Crystal, Case, Theory, Remark, ΔBE(Ga 2p) relative to the Ga mean in the defect-free film [eV]
amorphous form of InGaZnO₄, "Ga atom (neighbours O at 1.86, 1.89, 1.92, 1.93 and 2.00 Å; nearest metal In at 2.94 Å), defect-free, melt-quenched sample 7", LAK ΔSCF on r²SCAN geometries, not checked against measurements; a learned potential made the glass, -0.26